DFT results

With SevenNet-l3i5 (machine-learned potential), we obtain for Cs2CuIrCl6 (Fm-3m) a lowest optical phonon at the zone centre (negative if imaginary) of -55.39 cm⁻¹.
With PET-OMat-S (machine-learned potential), we obtain for Ti₂NbRuN₄ (P-6m2, #187) a lowest optical phonon at the zone centre (negative if imaginary) of -170.4 cm⁻¹.
With PBEsol, we obtain for Y3AlO6 (R3) a lowest optical phonon at the zone centre (negative if imaginary) of 160.1 cm⁻¹, a mean electronic relative permittivity of 4.206, a long-wavelength refractive index (mean over directions) of 2.051 and a birefringence (extraordinary less ordinary index) of -0.056.
With PBEsol, we obtain for beta-BaCu₂S₂ (+1.5% axial strain in the [110] direction) a lowest optical phonon at the zone centre (negative if imaginary) of 68.79 cm⁻¹.
With SevenNet-0 (machine-learned potential), we obtain for CoAg₂Cu (P4/mmm, #123) a lowest optical phonon at the zone centre (negative if imaginary) of 62.99 cm⁻¹.
Calculations on CrNi₅Cu₂ (I4/mmm, #139) with PBEsol yield a lowest optical phonon at the zone centre (negative if imaginary) of 154.4 cm⁻¹.
Calculations on AgAuIn₂S₄ (P222₁, #17) with PET-OMat-S+D3(BJ) (machine-learned potential) yield a lowest optical phonon at the zone centre (negative if imaginary) of -29.41 cm⁻¹.
With PBEsol, we obtain for Ru₂Sn₃Pb (Fmm2, #42) a lowest optical phonon at the zone centre (negative if imaginary) of 70.22 cm⁻¹.
Calculations on Ti3NbRu2 (P4/mmm) with HSE06 yield a lowest optical phonon at the zone centre (negative if imaginary) of 120.5 cm⁻¹.
Calculations on MoRu₂Al₆ (Fmmm, #69) with SevenNet-l3i5 (machine-learned potential) yield a lowest optical phonon at the zone centre (negative if imaginary) of -29.48 cm⁻¹.
With HSE06+D3(BJ), we obtain for C₆H₄N₂Se (P2₁/c, #14) (at 3 gigapascals) a lowest optical phonon at the zone centre (negative if imaginary) of 40.01 cm⁻¹.
Calculations on Li₂CaGeSe₄ (I-42m, #121) with r²SCAN yield a lowest optical phonon at the zone centre (negative if imaginary) of 84.51 cm⁻¹.
With SevenNet-0 (machine-learned potential), we obtain for SrCd₂F₆ (C2/m, #12) a lowest optical phonon at the zone centre (negative if imaginary) of 55.91 cm⁻¹.
With PET-OMat-S (machine-learned potential), we obtain for Nb₃InO₉ (P6mm, #183) a lowest optical phonon at the zone centre (negative if imaginary) of -189.3 cm⁻¹.
Calculations on Au2Pd3NiIn2 (Amm2) with MACE-MPA-0 (machine-learned potential) yield a lowest optical phonon at the zone centre (negative if imaginary) of 45.07 cm⁻¹.
Calculations on Ba₃TaO₆ (C2/m, #12) with MACE-MPA-0 (machine-learned potential) yield a lowest optical phonon at the zone centre (negative if imaginary) of -58.30 cm⁻¹.
With MACE-MPA-0 (machine-learned potential), we obtain for Fe₂Pt₇ (P-31m, #162) a lowest optical phonon at the zone centre (negative if imaginary) of 60.69 cm⁻¹.
Calculations on MoTaS₄ (Pmmn, #59) with rVV10 yield a lowest optical phonon at the zone centre (negative if imaginary) of 21.76 cm⁻¹.
Calculations on BaSrRhPb (R3m) with PET-OMat-S (machine-learned potential) yield a lowest optical phonon at the zone centre (negative if imaginary) of 48.64 cm⁻¹.
Calculations on Na₂ZrTeO₆ (R-3, #148) with PBEsol yield a lowest optical phonon at the zone centre (negative if imaginary) of 77.89 cm⁻¹, a mean electronic relative permittivity of 4.141, a long-wavelength refractive index (mean over directions) of 2.035 and a birefringence (extraordinary less ordinary index) of 0.009.
Calculations on wurtzite CdTe (P63mc) with r²SCAN yield a lowest optical phonon at the zone centre (negative if imaginary) of 28.49 cm⁻¹.
With PBEsol, we obtain for LaNi₂S₄ (I4₁/a, #88) a lowest optical phonon at the zone centre (negative if imaginary) of 48.57 cm⁻¹.
Calculations on Ag₈SbP₂ (C2/m, #12) with PBEsol yield a lowest optical phonon at the zone centre (negative if imaginary) of 12.33 cm⁻¹.
With SevenNet-l3i5 (machine-learned potential), we obtain for AgCu2SbTe4 (I-42m) a lowest optical phonon at the zone centre (negative if imaginary) of 29.21 cm⁻¹.
Calculations on CdZn₄S₃Te₂ (Imm2, #44) with PET-OMAD-S (machine-learned potential) yield a lowest optical phonon at the zone centre (negative if imaginary) of 33.82 cm⁻¹.
Calculations on C₄H₁₂F₄O₂S₂Sn₂ (P-1, #2) with r²SCAN+D3(BJ) yield a lowest optical phonon at the zone centre (negative if imaginary) of 51.75 cm⁻¹.
With PBEsol, we obtain for Zr2VAu (P4/mmm) a lowest optical phonon at the zone centre (negative if imaginary) of 109.1 cm⁻¹.
Calculations on Sn₂ZrGe₃Se₁₂ (P1, #1) with MACE-MPA-0 (machine-learned potential) yield a lowest optical phonon at the zone centre (negative if imaginary) of 25.90 cm⁻¹.
Calculations on TlNaCdS2 (P2/c) with PBEsol yield a lowest optical phonon at the zone centre (negative if imaginary) of -75.25 cm⁻¹.
Calculations on VFe₂Al (Fm-3m, #225) (ε_biax = +0.5% in the (001) plane) with r²SCAN yield a lowest optical phonon at the zone centre (negative if imaginary) of 250.6 cm⁻¹.
Calculations on Ni5Ag3 (Pmm2) with MACE-MPA-0 (machine-learned potential) yield a lowest optical phonon at the zone centre (negative if imaginary) of 56.62 cm⁻¹.
With MACE-MPA-0 (machine-learned potential), we obtain for Pt₂PbSn (Fdd2, #43) a lowest optical phonon at the zone centre (negative if imaginary) of 39.69 cm⁻¹.